Calculated properties

According to HSE06, Al1 Au2 Hf1 [Fm-3m, no. 225] (r2SCAN structure) (remark: the lattice has imaginary phonons at 295 K in one or more functionals) has a resistivity–mean free path product, constant-λ approximation of 13.6 ×10⁻¹⁶ Ω m².

At the r2SCAN level, ThCr2Si2-type BaRh2As2 (r2SCAN structure) shows an a-axis ρ₀λ figure of merit in the constant-mean-free-path approximation of 13.6 ×10⁻¹⁶ Ω m², a resistivity–mean free path product for transport along c, constant-λ approximation of 17.3 ×10⁻¹⁶ Ω m² and a ratio λ/⟨σ⟩ of mean free path to direction-averaged conductivity (constant λ) of 14.6 ×10⁻¹⁶ Ω m².

According to LAK, La1 Pd1 [Cmcm, no. 63] (r2SCAN structure, axes a < c < b) has an a-axis ρ₀λ figure of merit in the constant-mean-free-path approximation of 13.0 ×10⁻¹⁶ Ω m², a b-axis ρ₀λ figure of merit in the constant-mean-free-path approximation of 17.5 ×10⁻¹⁶ Ω m², a resistivity–mean free path product for transport along c, constant-λ approximation of 9.38 ×10⁻¹⁶ Ω m² and a ratio λ/⟨σ⟩ of mean free path to direction-averaged conductivity (constant λ) of 12.5 ×10⁻¹⁶ Ω m².

At the r2SCAN level, Ag2 Lu1 [I4/mmm, no. 139] (r2SCAN structure) shows an a-axis ρ₀λ figure of merit in the constant-mean-free-path approximation of 15.8 ×10⁻¹⁶ Ω m², a resistivity–mean free path product for transport along c, constant-λ approximation of 16.6 ×10⁻¹⁶ Ω m² and a ratio λ/⟨σ⟩ of mean free path to direction-averaged conductivity (constant λ) of 16.1 ×10⁻¹⁶ Ω m².

At the LAK level, D022 Al3Ta [I4/mmm] (r2SCAN structure) shows an a-axis ρ₀λ figure of merit in the constant-mean-free-path approximation of 60.5 ×10⁻¹⁶ Ω m², a resistivity–mean free path product for transport along c, constant-λ approximation of 44.5 ×10⁻¹⁶ Ω m² and a ratio λ/⟨σ⟩ of mean free path to direction-averaged conductivity (constant λ) of 54.1 ×10⁻¹⁶ Ω m².

According to HSE06, Os1 Si1 Ti1 [Ima2, no. 46] (r2SCAN structure, axes c < a < b) has an a-axis ρ₀λ figure of merit in the constant-mean-free-path approximation of 28.3 ×10⁻¹⁶ Ω m², a b-axis ρ₀λ figure of merit in the constant-mean-free-path approximation of 71.6 ×10⁻¹⁶ Ω m², a resistivity–mean free path product for transport along c, constant-λ approximation of 70.2 ×10⁻¹⁶ Ω m² and a ratio λ/⟨σ⟩ of mean free path to direction-averaged conductivity (constant λ) of 47.2 ×10⁻¹⁶ Ω m².

At the r²SCAN with spin–orbit coupling level, cubic Laves phase LaRh2 (r2SCAN structure) shows a resistivity–mean free path product, constant-λ approximation of 18.1 ×10⁻¹⁶ Ω m².

At the r2SCAN level, La5Ni6In11 [Cmmm] (r2SCAN structure, axes c < a < b) shows an a-axis ρ₀λ figure of merit in the constant-mean-free-path approximation of 76.4 ×10⁻¹⁶ Ω m², a b-axis ρ₀λ figure of merit in the constant-mean-free-path approximation of 83.5 ×10⁻¹⁶ Ω m², a resistivity–mean free path product for transport along c, constant-λ approximation of 22.5 ×10⁻¹⁶ Ω m² and a ratio λ/⟨σ⟩ of mean free path to direction-averaged conductivity (constant λ) of 43.1 ×10⁻¹⁶ Ω m².

At the LAK level, D0a NbNi3 (r2SCAN structure, axes a < c < b) shows an a-axis ρ₀λ figure of merit in the constant-mean-free-path approximation of 11.9 ×10⁻¹⁶ Ω m², a b-axis ρ₀λ figure of merit in the constant-mean-free-path approximation of 10.6 ×10⁻¹⁶ Ω m², a resistivity–mean free path product for transport along c, constant-λ approximation of 24.4 ×10⁻¹⁶ Ω m² and a ratio λ/⟨σ⟩ of mean free path to direction-averaged conductivity (constant λ) of 13.7 ×10⁻¹⁶ Ω m².

According to r²SCAN with spin–orbit coupling, Lu1 Pd2 Si2 [I4/mmm, no. 139] (remark: not checked against measurements) has an a-axis ρ₀λ figure of merit in the constant-mean-free-path approximation of 14.6 ×10⁻¹⁶ Ω m², a resistivity–mean free path product for transport along c, constant-λ approximation of 7.55 ×10⁻¹⁶ Ω m² and a product of bulk resistivity and electron mean free path, averaged over current directions, with constant mean free path of 11.1 ×10⁻¹⁶ Ω m².

At the r2SCAN level, La1 Nb2 O7 Rb2 [Cmcm, no. 63] (r2SCAN structure, axes c < b < a) shows an a-axis ρ₀λ figure of merit in the constant-mean-free-path approximation of 248000 ×10⁻¹⁶ Ω m², a b-axis ρ₀λ figure of merit in the constant-mean-free-path approximation of 33.7 ×10⁻¹⁶ Ω m², a resistivity–mean free path product for transport along c, constant-λ approximation of 32.1 ×10⁻¹⁶ Ω m² and a ratio λ/⟨σ⟩ of mean free path to direction-averaged conductivity (constant λ) of 49.3 ×10⁻¹⁶ Ω m².

According to PBEsol, Ni2 P1 Sn1 [Pnma, no. 62] (r2SCAN structure, axes b < c < a) has an a-axis ρ₀λ figure of merit in the constant-mean-free-path approximation of 19.2 ×10⁻¹⁶ Ω m², a b-axis ρ₀λ figure of merit in the constant-mean-free-path approximation of 9.46 ×10⁻¹⁶ Ω m², a resistivity–mean free path product for transport along c, constant-λ approximation of 25.0 ×10⁻¹⁶ Ω m² and a ratio λ/⟨σ⟩ of mean free path to direction-averaged conductivity (constant λ) of 15.2 ×10⁻¹⁶ Ω m².

At the r²SCAN with spin–orbit coupling level, La1 Ni1 P1 [P6_3/mmc, no. 194] (r2SCAN structure) shows an a-axis ρ₀λ figure of merit in the constant-mean-free-path approximation of 20.2 ×10⁻¹⁶ Ω m², a resistivity–mean free path product for transport along c, constant-λ approximation of 90.7 ×10⁻¹⁶ Ω m² and a ratio λ/⟨σ⟩ of mean free path to direction-averaged conductivity (constant λ) of 27.2 ×10⁻¹⁶ Ω m².

According to LAK, Hf1 Ni2 Sb1 [P6_3/mmc, no. 194] (r2SCAN structure) has an a-axis ρ₀λ figure of merit in the constant-mean-free-path approximation of 12.3 ×10⁻¹⁶ Ω m², a resistivity–mean free path product for transport along c, constant-λ approximation of 33.3 ×10⁻¹⁶ Ω m² and a ratio λ/⟨σ⟩ of mean free path to direction-averaged conductivity (constant λ) of 15.5 ×10⁻¹⁶ Ω m².

According to PBEsol, B2 MgRh (remark: not checked against measurements) has a resistivity–mean free path product, constant-λ approximation of 7.61 ×10⁻¹⁶ Ω m².

At the LAK level, Ca1 Sn1 Zn1 [P6_3mc, no. 186] (r2SCAN structure) shows an a-axis ρ₀λ figure of merit in the constant-mean-free-path approximation of 81.5 ×10⁻¹⁶ Ω m², a resistivity–mean free path product for transport along c, constant-λ approximation of 157 ×10⁻¹⁶ Ω m² and a ratio λ/⟨σ⟩ of mean free path to direction-averaged conductivity (constant λ) of 97.1 ×10⁻¹⁶ Ω m².

At the HSE06 level, TNSe [Cmcm, no. 63] (r2SCAN structure, axes a < b < c) (remark: without dispersion, so weakly bound layers or chains may lie too far apart; its Fermi surface is small, so slight doping could change this greatly) shows an a-axis ρ₀λ figure of merit in the constant-mean-free-path approximation of 72.4 ×10⁻¹⁶ Ω m², a b-axis ρ₀λ figure of merit in the constant-mean-free-path approximation of 1130 ×10⁻¹⁶ Ω m², a resistivity–mean free path product for transport along c, constant-λ approximation of 705 ×10⁻¹⁶ Ω m² and a ratio λ/⟨σ⟩ of mean free path to direction-averaged conductivity (constant λ) of 186 ×10⁻¹⁶ Ω m².

According to r2SCAN, CoZn13 [C2/m] (r2SCAN structure, axes c < b < a) has a ratio λ/⟨σ⟩ of mean free path to direction-averaged conductivity (constant λ) of 17.8 ×10⁻¹⁶ Ω m².

At the r²SCAN with spin–orbit coupling level, H1 Li1 Pd1 [P4/mmm, no. 123] (r2SCAN structure) shows an a-axis ρ₀λ figure of merit in the constant-mean-free-path approximation of 14.9 ×10⁻¹⁶ Ω m², a resistivity–mean free path product for transport along c, constant-λ approximation of 14.6 ×10⁻¹⁶ Ω m² and a ratio λ/⟨σ⟩ of mean free path to direction-averaged conductivity (constant λ) of 14.8 ×10⁻¹⁶ Ω m².

According to LAK, Al1 Lu2 Si2 [Immm, no. 71] (r2SCAN structure, axes a < b < c) has an a-axis ρ₀λ figure of merit in the constant-mean-free-path approximation of 18.2 ×10⁻¹⁶ Ω m², a b-axis ρ₀λ figure of merit in the constant-mean-free-path approximation of 9.37 ×10⁻¹⁶ Ω m², a resistivity–mean free path product for transport along c, constant-λ approximation of 25.8 ×10⁻¹⁶ Ω m² and a ratio λ/⟨σ⟩ of mean free path to direction-averaged conductivity (constant λ) of 15.0 ×10⁻¹⁶ Ω m².

According to PBEsol, α-tungsten monocarbide (remark: not checked against measurements) has an a-axis ρ₀λ figure of merit in the constant-mean-free-path approximation of 23.5 ×10⁻¹⁶ Ω m², a resistivity–mean free path product for transport along c, constant-λ approximation of 27.7 ×10⁻¹⁶ Ω m² and a product of bulk resistivity and electron mean free path, averaged over current directions, with constant mean free path of 24.7 ×10⁻¹⁶ Ω m².

According to TASK, C1 Ru3 Sc1 [Pm-3m, no. 221] (remark: not checked against measurements) has a resistivity–mean free path product, constant-λ approximation of 12.4 ×10⁻¹⁶ Ω m².

According to PBEsol, Heusler Cu2ZrIn (r2SCAN structure) has a resistivity–mean free path product, constant-λ approximation of 13.0 ×10⁻¹⁶ Ω m².

According to LAK, MgNi2-type NbZn2 (r2SCAN structure) has an a-axis ρ₀λ figure of merit in the constant-mean-free-path approximation of 31.0 ×10⁻¹⁶ Ω m², a resistivity–mean free path product for transport along c, constant-λ approximation of 27.7 ×10⁻¹⁶ Ω m² and a ratio λ/⟨σ⟩ of mean free path to direction-averaged conductivity (constant λ) of 29.8 ×10⁻¹⁶ Ω m².